{"compound": "SiO2 on (001) silicon (model 3)", "system": "Si atom (bonded to 1 O at 1.64 Å and 3 Si at 2.32 to 2.35 Å; 2.9 Å from the defect's centre; 2.4 Å into the Si from the interface) at a regular Si-Si bond with added F (charge +1; 0.6 Å into the Si from the interface) in a stack", "method": "HSE06 ΔSCF", "remark": "atoms' shifts narrowly missed their lab check; one small model of the interface; the passivant doesn't stay bonded at the defect; the named bond stays whole, and another breaks; the frozen core made Si's shifts 12% too large in test molecules", "core-level Si 2p binding-energy shift (relative to the same atom without the defect) [eV]": 0.38}
{"compound": "SiO2/4H-SiC (polar faces, model 2)", "system": "Si atom (bonded to 1 H at 1.47 Å and 3 C at 1.88 to 1.89 Å; 0.8 Å into the 4H-SiC from the interface at the Si face (0001) of 4H-SiC) in a stack", "method": "HSE06 ΔSCF", "remark": "atoms' shifts narrowly missed their lab check; one small model of the interface; the frozen core made Si's shifts 12% too large in test molecules", "core-level Si 2p binding-energy shift (relative to the mean line inside the 4H-SiC) [eV]": -0.24}